Computed values

Compound & Symmetry & System & lab value & Theory & Remark & Result \\
\hline
InGaAlN3 & Imm2 & - & - & MACE-MPA-0 (machine-learned potential) & - & formation energy -0.61 eV/atom \\
EuTlSSe & R3m & cell parameters taken from YbTlSSe & - & DFT-PBE & - & mean Fermi velocity 1.837 10⁵ m/s; largest spin moment on one atom 6.293 μB \\
carborundum & P63mc & +1% isotropic strain within the (0001) plane & unstrained SiC (4H, P63mc): hole mass = 1 m_e (density-of-states) & GFN1-xTB (tight binding) & - & hole mass (harmonic mean over directions) 0.742 m_e \\
CdV2P4O14 & P-1 & - & - & DFT-r2SCAN & - & largest spin moment on one atom 1.880 μB \\
Cs2Sn4Cl5Br5 & Cm & - & - & PET-OMAD-S (machine-learned potential) & without LO-TO splitting & highest zone-center phonon frequency 228 cm-1 \\
WMoSe4 & - & sheet & - & DFT-PBE & - & electron affinity 3.77 eV \\
Ga2AlPAs2 & Imm2 & -1% biaxial strain in the (001) plane & - & DFT-PBE & - & lattice constant a 3.965 Å; lattice constant b 11.89 Å; lattice constant c 5.708 Å; density 4.284 g/cm³; mean distance to the nearest neighbour 2.414 Å; shortest distance from P to its first shell of neighbours 2.385 Å \\
Cd2SeS & P-4m2 & -0.75% isotropic strain within the (001) plane & - & SevenNet-0 (machine-learned potential) & - & energy relative to the unstrained cell 0.385 meV/atom; mean in-plane stress, positive in tension -0.292 GPa \\